DFT results

Formula; Space group; Method; Result
Tb₃Cu₄Ge₄ (terbium copper germanide); Immm, no. 71; DFT-r2SCAN; "unscreened Drude plasma energy 3.20 eV; minimum unscreened ħω_p over polarizations 2.54 eV; first (lowest) plasmon energy 15.79 eV; solar absorptance at zero transmittance 51 %; visible transmittance T_vis at a film thickness of 10 nm 28 %; spectral width of the hyperbolic regime 0.00 eV"
In2Ga2Sn; C2/m; DFT-r2SCAN; "unscreened Drude plasma energy 5.22 eV; minimum unscreened ħω_p over polarizations 4.48 eV; first (lowest) plasmon energy 12.43 eV; localized surface plasmon resonance quality factor −ε_1/ε_2 at 633 nm 0.97; solar absorptance at zero transmittance 19 %; visible transmittance T_vis at a film thickness of 10 nm 10 %"
intermetallic YMgRh₂; P4/mmm, no. 123; DFT-r2SCAN; "unscreened Drude plasma energy 5.25 eV; minimum unscreened ħω_p over polarizations 4.87 eV; first (lowest) plasmon energy 9.62 eV; localized surface plasmon resonance quality factor −ε_1/ε_2 at 633 nm 0.48; solar absorptance at zero transmittance 38 %; visible transmittance T_vis at a film thickness of 10 nm 36 %"
intermetallic Sr₂Pd₄Ga₃Al; P4̄m2, no. 115; DFT-r2SCAN; "unscreened Drude plasma energy 4.94 eV; minimum unscreened ħω_p over polarizations 3.79 eV; first (lowest) plasmon energy 11.70 eV; localized surface plasmon resonance quality factor −ε_1/ε_2 at 633 nm 1.2; solar absorptance at zero transmittance 28 %; visible transmittance T_vis at a film thickness of 10 nm 40 %"
intermetallic Sc₆RhBi₂; P6̄2m, no. 189; DFT-r2SCAN; "unscreened Drude plasma energy 1.91 eV; minimum unscreened ħω_p over polarizations 1.37 eV; first (lowest) plasmon energy 14.12 eV; solar absorptance at zero transmittance 52 %; visible transmittance T_vis at a film thickness of 10 nm 38 %; spectral width of the hyperbolic regime 0.00 eV"
Al₂Pt₂NiMnTi₂; P4̄m2, no. 115; DFT-r2SCAN; "unscreened Drude plasma energy 3.04 eV; first (lowest) plasmon energy 17.87 eV; solar absorptance at zero transmittance 50 %; visible transmittance T_vis at a film thickness of 10 nm 17 %; spectral width of the hyperbolic regime 0.00 eV; average imaginary part of the interband relative permittivity (800–2500 nm) 19"
YScPt; P-62m; DFT-r2SCAN; "unscreened Drude plasma energy 2.38 eV; minimum unscreened ħω_p over polarizations 1.62 eV; first (lowest) plasmon energy 12.76 eV; localized surface plasmon resonance quality factor −ε_1/ε_2 at 633 nm 0.00; solar absorptance at zero transmittance 51 %; visible transmittance T_vis at a film thickness of 10 nm 36 %"
Ba₃Rh₆PtB₂ (barium rhodium platinum boride); R3̄m, no. 166; DFT-r2SCAN; "unscreened Drude plasma energy 3.21 eV; minimum unscreened ħω_p over polarizations 3.03 eV; first (lowest) plasmon energy 11.20 eV; localized surface plasmon resonance quality factor −ε_1/ε_2 at 633 nm 0.11; solar absorptance at zero transmittance 43 %; visible transmittance T_vis at a film thickness of 10 nm 33 %"
intermetallic LaYGaAl; Amm2, no. 38; DFT-r2SCAN; "unscreened Drude plasma energy 2.27 eV; minimum unscreened ħω_p over polarizations 1.98 eV; first (lowest) plasmon energy 12.60 eV; solar absorptance at zero transmittance 49 %; visible transmittance T_vis at a film thickness of 10 nm 28 %; spectral width of the hyperbolic regime 0.00 eV"
intermetallic La₃Au₈Al₃; C2/m, no. 12; DFT-r2SCAN; "unscreened Drude plasma energy 3.46 eV; minimum unscreened ħω_p over polarizations 2.76 eV; first (lowest) plasmon energy 12.02 eV; localized surface plasmon resonance quality factor −ε_1/ε_2 at 633 nm 0.30; solar absorptance at zero transmittance 38 %; visible transmittance T_vis at a film thickness of 10 nm 30 %"
SrCu4P2; P42/mnm; DFT-r2SCAN; "unscreened Drude plasma energy 3.13 eV; minimum unscreened ħω_p over polarizations 2.63 eV; first (lowest) plasmon energy 15.88 eV; solar absorptance at zero transmittance 54 %; visible transmittance T_vis at a film thickness of 10 nm 26 %; spectral width of the hyperbolic regime 0.00 eV"
intermetallic CaYGa₃; Cmcm, no. 63; DFT-r2SCAN; "unscreened Drude plasma energy 3.46 eV; minimum unscreened ħω_p over polarizations 2.04 eV; first (lowest) plasmon energy 13.24 eV; solar absorptance at zero transmittance 50 %; visible transmittance T_vis at a film thickness of 10 nm 27 %; spectral width of the hyperbolic regime 0.00 eV"
intermetallic Pd₈AgGa₂; C2/m, no. 12; DFT-r2SCAN; "unscreened Drude plasma energy 4.67 eV; minimum unscreened ħω_p over polarizations 4.10 eV; localized surface plasmon resonance quality factor −ε_1/ε_2 at 633 nm 0.49; solar absorptance at zero transmittance 35 %; visible transmittance T_vis at a film thickness of 10 nm 27 %; spectral width of the hyperbolic regime 0.00 eV"
Sc₂NiSi₃ (scandium nickel silicide); Fmmm, no. 69; DFT-r2SCAN; "unscreened Drude plasma energy 3.47 eV; minimum unscreened ħω_p over polarizations 3.24 eV; first (lowest) plasmon energy 17.09 eV; solar absorptance at zero transmittance 49 %; visible transmittance T_vis at a film thickness of 10 nm 25 %; spectral width of the hyperbolic regime 0.00 eV"
Sc6In2CO; Fm-3m; DFT-r2SCAN; "unscreened Drude plasma energy 2.88 eV; first (lowest) plasmon energy 0.61 eV; interband absorption onset energy 0.78 eV; energy width of the transparent range above the plasmon 0.17 eV; solar absorptance at zero transmittance 53 %; visible transmittance T_vis at a film thickness of 10 nm 24 %"
intermetallic Pt₃Cu₄Zn; Immm, no. 71; DFT-r2SCAN; "unscreened Drude plasma energy 5.10 eV; minimum unscreened ħω_p over polarizations 4.48 eV; localized surface plasmon resonance quality factor −ε_1/ε_2 at 633 nm 0.48; solar absorptance at zero transmittance 33 %; visible transmittance T_vis at a film thickness of 10 nm 21 %; spectral width of the hyperbolic regime 0.00 eV"